{"formula": "alpha-cristobalite SiO2 (101) surface carrying 4.9 × 10¹⁴ single silanols/cm²", "case": "band of the C-C stretch of CH3 bonded to C (mixed with the rock of CH3 bonded to C; the higher in wavenumber of 2 such; 2 modes per cell) at the reacting site after the step O-SiMe3* + [AlMe2(OiPr)]2 → O-Al2Me3(OiPr)2* + SiMe4 (earlier: SiMe3(NMe2) binds at O-H and loses NMe2 as HNMe2), cell covering 1.6 square nanometres", "xc": "r2SCAN+rVV10", "remark": "not checked against measurements; the product may have lower forms", "out-of-plane IR intensity per cell [km/mol]": 30}
{"formula": "Si(100)-(2×1), with one H on each dimer atom", "case": "band of the rock of CH3 bonded to Al (the higher in wavenumber of 2 such; one mode per cell) at the reacting site after the step Si-H* + AlMe3 → Si-AlMe2* + CH4, 1.2 nm² cell", "xc": "DFT (PBEsol)", "remark": "not checked against measurements; the product may have lower forms", "out-of-plane IR intensity per cell [km/mol]": 82}